At the HSE06 hybrid DFT level, Ru2K4H7P4O18 [P2_1/c] shows a calculated energy band gap of 1.96 eV.
According to r2SCAN with HSE06 band edges, the Fe_Ta defect in aluminum tantalate [I4_1md] (in the growth that favours it most) has an E_f(q = +1, E_F = E_VBM) of 1.97 eV.
According to HSE06 hybrid DFT, KNaO4 [P2/c] has a calculated minimum direct band gap of 2.53 eV.
According to HSE06 hybrid DFT, ScNa2Rb3F9 [P-3m1] has a magnitude of the largest F magnetic moment within atomic spheres of 0.34 Bohr magnetons.
According to r2SCAN + SOC, holes in cadmium sulfide [P6_3mc] has a peak thermoelectric power factor per relaxation time at 300 K of 9.1 ×10¹⁰ W/(m K² s), a peak thermoelectric power factor per relaxation time at 600 K of 27 ×10¹⁰ W/(m K² s) and a peak thermoelectric power factor per relaxation time at 900 K of 48 ×10¹⁰ W/(m K² s).
According to GW (G₀W₀@r2SCAN), half-Heusler NiYSb has a calculated energy band gap of 0.57 eV.
According to r2SCAN meta-GGA, AlMnIr2 [P4/mmm] has an EFG V_zz (Ir) of 7.18 ×10²¹ V/m², an asymmetry parameter of the electric field gradient at Ir of 0.67, a magnitude of the Ir quadrupole coupling constant of 142 MHz and a highest NQR transition frequency for Ir of 76.0 MHz.
According to HSE06 hybrid DFT, RuNiBa2O6 [Fm-3m] has a calculated energy band gap of 0.84 eV.
At the HSE06 + SOC level, Y6Ge3S14 [P3] shows an intrinsic carrier concentration at 900 K of 2.7e+15 cm⁻³.
According to GW (G₀W₀@r2SCAN), Cu2MgSnTe4 [I-42m] has a calculated minimum direct band gap of 0.92 eV, a calculated electronic band gap E_g with SOC included of 0.76 eV and a calculated smallest same-k valence-to-conduction gap with SOC of 0.76 eV.
According to r2SCAN + SOC, AuLaBaTeSe2 [Cmcm] has an undoped Seebeck coefficient at 600 K of 94 μV K⁻¹.
According to r2SCAN meta-GGA, SnIn3 [I4/mmm] has an E_hull of 76 meV atom⁻¹.
According to r2SCAN+rVV10 and r2SCAN, PbTl3Cl5 [P4_1] has an electron polaron effective mass of 3.3 m₀.
According to r2SCAN meta-GGA, Pt5MgSi [P4/mmm] has an EFG V_zz (Si) of 0.70 ×10²¹ V/m².
According to r2SCAN meta-GGA, an a-Ti0.7Y0.3O1.85 gate dielectric on GaN (remark: a learned potential made the glass) has an insulator density of 3.979 g cm⁻³ and an ε_∞ of the gate dielectric of 4.417.
At the HSE06 + SOC level, AlAs/In0.1875Al0.8125As0.1875P0.8125 on GaAs(001) shows a conduction-band offset (second layer minus the first layer) of -0.159 eV.